Computed values

neutral He atom interacting with a neutral Na atom in vacuum, ΔE = E_pair − ΣE_atom, lowest electronic state identified
functional: scalar-relativistic ωB97M-V
remark: not checked against measurements
interaction energy ΔE_int at 0.25 Å: 360.1 eV
interaction energy ΔE_int at 0.3 Å: 243.2 eV
interaction energy ΔE_int at 0.35 Å: 173.4 eV
interaction energy ΔE_int at 0.4 Å: 129.8 eV
interaction energy ΔE_int at 0.45 Å: 101.6 eV
interaction energy ΔE_int at 0.5 Å: 82.13 eV

the reaction C2H6* → C2H5* + H* on Si-terminated hexagonal MoSi2(10-11)
functional: RPBE//rev-vdW-DF2
remark: not checked against measurements
ΔE of reaction with adsorbates at infinite separation: -0.04 eV

gas-phase reaction SiH2Br2 → SiH2Br + Br
functional: CCSD(T)//PBE0-D3(BJ)
bond dissociation enthalpy at 298 K: 382.7 kJ/mol

asymmetric 52.2° grain boundary (5 -11 3)/(-5 -9 7) (Σ31) in CsCl-type RhAl
functional: r²SCAN
remark: may depend on the cell's size
r_max of the interstitial voids (to the nearest nucleus): 2.18 angstrom

gaseous Mo(CO), name: carbonylmolybdenum
functional: CCSD(T)//ωB97X-D3(BJ)
remark: not checked against measurements; not a one-electron transition, so may not be a spectrum's first strong band
EA_v: 1.01 eV

tetragonal (P42/nmc) ZrO2 with Sr on 3.12% of the cation sites and compensating vacancies on 1.56% of the O sites, clamped to the polar phase's (001) plane at -3% biaxial strain, in its own lowest orientation, one quasi-random Zr31SrO63 cell
functional: r²SCAN+rVV10
ECN of Sr: 6.8
average bond length of Sr: 2.410 angstrom
ECN of Zr: 6.5
average bond length of Zr: 2.134 angstrom
ECN of O: 3.3
average bond length of O: 2.138 angstrom

gaseous ZnI, name: zinc monoiodide
functional: B2GP-PLYP-D3(BJ)//ωB97X-D3(BJ)
remark: not checked against measurements; probably a little low, as the bonds to iodine come out too short
EA_v: 1.89 eV
vertical electron detachment energy of the anion: 2.58 eV

Mo (110), bare, reaction MoCl5 → MoCl4* + Cl* at a full inhibitor layer of HCOOH (bound by HCOOH → CHO2* + ½ H2; 7.2 per nm²), in-plane cell area 1.54 nm², pressure of the gas 10 Pa
functional: transition-state theory on optB88-vdW//r²SCAN+rVV10
remark: not checked against measurements; each molecule is taken to wait as the bound ion; the adsorbed precursor is ionized, so this holds only at about one per cell; the inhibitors move aside, over an unknown barrier; the product can fall back, so it assumes a further step that takes 1 s; with estimated vibrations
common logarithm of the net per-site reaction rate in s⁻¹ at 250 °C, competition from other reactions ignored: -22.6
common logarithm of the net per-site reaction rate in s⁻¹ at 400 °C, competition from other reactions ignored: -19.6
common logarithm of the net per-site reaction rate in s⁻¹ at 550 °C, competition from other reactions ignored: -18.6

amorphous BN with sp² bonding, one Ar atom, diffusion bottleneck of a single cell, in an B9N9 ring, centered 2.13 Å from the closest atom of the guest-free glass, closest contact d(Ar–N) = 2.53 Å
functional: rev-vdW-DF2 on r²SCAN+rVV10 geometries
remark: not checked against measurements; the glass is a bond-switching model; bonds of the glass change; counted from a lower form of the glass
migration energy Em (deepest site to the peak of the lowest-barrier path across the glass): 1.69 eV

Σ21 (111) twist grain boundary in rock-salt TiN
functional: GGA-PBEsol
remark: not checked against measurements; the work of separation may be too high; may not be converged
work of separation, W_sep: 4.33 J/m^2

Li2IrIn (F-43m)
functional: r²SCAN
remark: not checked against measurements
spin-summed Fermi surface area: 26.5 Å⁻²
average Fermi velocity: 8.91 ×10⁵ m/s
Fermi-level DOS per atom: 0.292 states/(eV atom)

bixbyite In2O3 (Ia-3), Li on In's site, in its lowest form at each charge
functional: HSE
remark: not checked against measurements
relaxation volume for q = -2, EF at the VBM: 0.8 Å^3
trace of the relaxation volume tensor for q = -2, EF at the CBM: -11.1 Å^3
lowest (most negative or least positive) strain derivative of the formation energy among defect orientations, (001) biaxial tension, charge state -2, Fermi level at the valence band maximum: -13 meV/%
upper bound over defect orientations of the formation energy change per unit tensile biaxial strain in the (001) plane, charge -2, Fermi level at VBM: -5 meV/%
minimum ∂E_form/∂ε over orientations, uniaxial tension along [110] with lateral relaxation, charge state -2, Fermi level at Ev: -9 meV/%
maximum strain derivative of the defect formation energy over orientations, uniaxial tension along [110], charge state -2, Fermi level at the VBM: 4 meV/%

aqueous [Si(C2O4)2(H2O)2], octahedral, singlet, ligand bound by 4 carboxyl O; ligand, in any protonation state: oxalate
functional: B3LYP-D4/C-PCM with no outer waters
highest harmonic vibrational frequency: 3754 1/cm

SiH2(NEt2)2 adsorbed on hydroxylated hexagonal La2O3(0001), with 10.0 OH per nm², molecular adsorption, coverage 0.83 nm⁻²
functional: ωB97M-V//r²SCAN+rVV10
remark: not checked against measurements; one of several forms of this termination; the surface is metastable, as it has a lower form; a bond of the surface opens
adsorption energy, defined as E(adsorbate/surface) − E(surface) − E(free adsorbate): -1.44 eV

gaseous AlMe2(dmae), name: (2-dimethylaminoethoxo)dimethylaluminium
functional: binary-encounter-Bethe (BEB) theory on Hartree-Fock orbitals with an ωB97M-V threshold
remark: not checked against measurements
peak electron-impact TICS: 22.2 Å²
electron energy at the peak of the ionisation cross section: 76 eV

Ru (P6_3/mmc), P hopping between interstitial positions, highest-energy TS for 3D migration, P neighbors: 4 Ru
functional: r²SCAN
minimum P-Ru distance: 2.04 angstrom
shortest distance from P to any Ru site of the undistorted host lattice: 1.42 angstrom
jump length of P: 1.57 angstrom

(2×1)-O/W(110) with 1/2 ML of O at 3-fold sites, butanethiol adsorbed, 1.13 nm² periodic slab model
functional: RPBE//r²SCAN+rVV10
remark: not checked against measurements
molecular adsorption energy (negative if bound): 0.03 eV

aqueous cleavage of the Si-O bond of SiF-O at a corner of the cage Si4O6, whose other corners bear H (a cluster model of SiO2) by H3PO4, associative pathway, 3 additional explicit waters, etchant concentration 1 mol/L
functional: PBE0-D3(BJ)/SMD//B3LYP-D4
remark: this method missed its lab check; in ωB97M-V/SMD it lies below a neighboring minimum, so is no barrier from that side
free energy of the third activated complex (H transfer) relative to the sum of the individual reactant free energies at 25 °C: 18.5 kJ/mol

gaseous Al(nPr)Cl2, name: dichloro(propyl)aluminium
functional: ωB97M-V//ωB97X-D3(BJ)
carbon 2p content of the orbital vacated by vertical electron removal: 55 %
chlorine 3p content of the orbital vacated by vertical electron removal: 22 %
hydrogen 1s content of the orbital vacated by vertical electron removal: 12 %
aluminum 3s content of the orbital vacated by vertical electron removal: 4 %
rms radius of the orbital vacated by ionization without geometry relaxation: 2.0 angstrom

hafnon (HfSiO4), point defect V(Hf), charge -1, spin 1/2, about C1 symmetry, nucleus: Hf with 8 O at 2.09 to 2.28 Å, 4.23 Å from the atom with the most spin
functional: PBEsol on HSE06 geometries
remark: this charge is never the stable one
Voronoi spin population of the atom: 0.000 electrons

the gas-phase dissociation BH(NHMe)2 → BH(NHMe) + NHMe
functional: ωB97M-V//ωB97X-D3(BJ)
remark: not checked against measurements
bond cleavage energy at 0 K: 5.30 eV

amorphous Ga-Zn oxide (Ga:Zn = 5:1), Ga atom (neighbours O at 1.87, 1.93, 1.97 and 2.01 Å; nearest metal Ga at 2.96 Å; 1.94 Å from the defect) with the most spin in its sphere at an O vacancy (charge +1; the missing O was bonded to 3 Ga; nearest metals Ga at 1.9 Å, Ga at 2.1 Å, Ga at 2.2 Å, Zn at 2.9 Å and Ga at 3.0 Å)
functional: LAK on r²SCAN geometries
remark: not checked against measurements; a learned potential made the glass; it may ionize in a larger cell; the isotropic part lacks core polarization; this form is never the stable one in HSE06
a_iso for ⁶⁹Ga: 1889 MHz
principal value of A(⁶⁹Ga) with the smallest magnitude: 1848 MHz
⁶⁹Ga hyperfine tensor eigenvalue of second-largest magnitude: 1851 MHz
largest-magnitude principal value of the ⁶⁹Ga hyperfine tensor: 1968 MHz

gas-phase dissociation CF3CHFCF3 → i-C3F7 + H, parent molecule: 1,1,1,2,3,3,3-heptafluoropropane
functional: PBE0-D3(BJ)//ωB97X-D3(BJ)
remark: not checked against measurements
bond cleavage energy at 0 K: 4.13 eV

gas-phase dissociative ionization e⁻ + TiCl4(NCMe) → TiCl4⁺ + MeCN + 2 e⁻, NCMe: acetonitrile
functional: ωB97M-V//ωB97X-D3(BJ)
remark: not checked against measurements
thermodynamic threshold energy at 0 K: 11.69 eV

gaseous Pb(OH)2, name: dihydroxolead
functional: ωB97M-V//ωB97X-D3(BJ)
energy of the optimised cation relative to the vertically ionised molecule: -0.57 eV
negative-ion energy change on relaxing from the neutral's geometry: -0.21 eV

LiPtAl2 (Fm-3m), r2SCAN structure
functional: LAK + Boltzmann transport with a constant mean free path
remark: the same calculation in r2SCAN missed its lab check
ordinary Hall coefficient R0 in the weak-field limit at 295 K (negative for electron-like carriers): 2.35 ×10⁻¹⁰ m³/C

HfO2 (polar orthorhombic Pca2₁) doped with Ca on 3.12% of the cation sublattice and charge-balanced by vacancies on 1.56% of O sites, single-domain (111) epitaxial film at +2% in-plane biaxial strain, single Hf31CaO63 SQS, 1 ∥ long axis, 3 ∥ polarization defined relative to the fluorite phase
functional: r²SCAN
remark: not checked against measurements
elastic stiffness constant C11: 269 GPa
elastic stiffness constant C22: 377 GPa
elastic stiffness constant C33: 379 GPa
elastic stiffness constant C23: 113 GPa
elastic stiffness constant C13: 68 GPa
elastic stiffness constant C12: 98 GPa

(Mg, Ta)-codoped w-AlN with Mg on 4.17% and Ta on 2.08% of cation sites, zero stress, one Al45Mg2TaN48 special quasirandom structure (SQS), single-domain
functional: GGA-PBEsol
remark: not checked against measurements
piezoelectric stress coefficient e33: 1.70 C/m²
piezoelectric stress coefficient e31: -0.64 C/m²
piezoelectric stress coefficient e15: -0.34 C/m²
piezoelectric modulus e31,f of a laterally clamped film: -1.22 C/m²

gaseous CF4, name: carbon tetrafluoride
functional: binary-encounter-Bethe (BEB) theory on Hartree-Fock orbitals with an ωB97M-V threshold
remark: not checked against measurements; its ionization threshold is unsure
total electron-impact ionization cross section at 500 eV: 3.50 Å²
total electron-impact ionization cross section at 1000 eV: 2.26 Å²

amorphous mixed oxide of indium, gallium and zinc in the atomic proportions 5:1:6, O atom (bonded to 4 In; 3.94 Å from the defect) at interstitial H (charge +1; as a hydroxyl; nearest metals Zn at 2.2 Å, Zn at 2.3 Å, Zn at 2.4 Å, In at 2.8 Å and In at 2.9 Å)
functional: LAK on r²SCAN geometries
remark: such values missed their lab check; a learned potential made the glass
¹⁷O C_Q: 3.43 MHz

gaseous SiHF2Cl, name: chlorodifluorosilane
functional: binary-encounter-Bethe (BEB) theory on Hartree-Fock orbitals with an ωB97M-V threshold
remark: not checked against measurements
electron-impact ionization rate constant (Maxwellian EEDF, Te = 2 eV): 4.4e-17 m³/s
electron-impact ionization rate constant (Maxwellian EEDF, Te = 3 eV): 5.7e-16 m³/s
electron-impact ionization rate constant (Maxwellian EEDF, Te = 5 eV): 5.4e-15 m³/s
electron-impact ionization rate constant (Maxwellian EEDF, Te = 10 eV): 3.7e-14 m³/s

reaction SiHFBr(g) → SiHF(g) + Br(g)
functional: ωB97M-V//ωB97X-D3(BJ)
remark: not checked against measurements
bond cleavage energy at 0 K: 2.48 eV